Computed values

rev-vdW-DF2 run on OH-terminated α-cristobalite SiO2(101) with 4.9 single Si-OH groups per nm², band of the symmetric Hf-O stretch of O bonded to C and Hf (mixed with the O-C stretch of CH3 bonded to O; one mode per cell) at the reacting site after the step O-Hf(OMe)3* + H2S → O-Hf(OMe)2(SH)* + MeOH (earlier: Hf(OMe)4 monomer binds at O-H and loses OMe as MeOH), 1.6 nm² per periodic cell (remark: the product may have lower forms) finished: mean bond distance of the stretching bonds = 1.927 angstrom
GGA-PBEsol run on otherwise hydrogen-terminated Si(110) surface, band of the Si-H stretch of SiH bonded to three Si (the higher in wavenumber of 2 such; one mode per cell) at the reacting site after the step SiH3CH3(g) → SiH3* + CH3* (at two bonded surface atoms (bare Si and bare Si)), 1.3 nm² per periodic cell (remark: the product may have lower forms) finished: mean bond distance of the stretching bonds = 1.505 angstrom
r2SCAN+rVV10 run on amorphous Si3N4 surface carrying 4.3 × 10¹⁴ NH2/cm² and 4.3 × 10¹⁴ NH/cm², band of the Si-N stretch of NH2 bonded to Si (3 modes per cell) at the reacting site before the step N-H* + Hf(NMe2)4 → N-Hf(NMe2)3* + HNMe2, 1.2 nm² per periodic cell (remark: one small patch, and a learned potential made the glass) finished: mean bond distance of the stretching bonds = 1.724 angstrom, k_∥ (Cartesian, interatomic, along the bond) = 20.9 eV/Å², relative contribution of the named vibration to the band = 78 %
GGA-PBEsol run on hydroxylated monoclinic HfO2(-111) slab carrying 2.3 bridging and 2.3 terminal OH groups per square nanometer, band of the O-H stretch of hydrogen-bonded OH bonded to two Hf (the highest in wavenumber of 3 such; one mode per cell) at the reacting site after the step O-H* + TaCl5 → O-TaCl4* + HCl, 1.3 nm² per periodic cell (remark: the product may have lower forms) finished: mean bond distance of the stretching bonds = 0.998 angstrom